Simulation summary

formula, space group, method, shear modulus [GPa], Young's modulus [GPa]
MnFe14Co, Cmmm, r2SCAN meta-GGA, 75, 197
Hf₂N₃Sr, "P-3m1, no. 164", r2SCAN meta-GGA, 142, 343
CdO₃Zn₂, "Cc, no. 9", r2SCAN meta-GGA, 30, 84
FeMg₁₄O₃₂Si₈Sn, "P-1, no. 2", r²SCAN+U, 75, 188
As₄Ba₃, "Fdd2, no. 43", r²SCAN+rVV10, 20, 50
Ge₃NaSbTe₅, "Cm, no. 8", r²SCAN+rVV10, 20, 50
Cu2ZnGeTeS3, P1, r²SCAN+rVV10, 34, 88
bowieite (Rh₂S₃), -, r2SCAN meta-GGA, 87, 222
AlCHfNb, "P-3m1, no. 164", r2SCAN meta-GGA, 118, 286
Ca₄CeN₄, "C2/m, no. 12", r2SCAN meta-GGA, 46, 117
HfTa₂, "P6₃/mmc, no. 194", r2SCAN meta-GGA, 31, 87
Nb₆PdRu, "Pm-3, no. 200", r2SCAN meta-GGA, 86, 226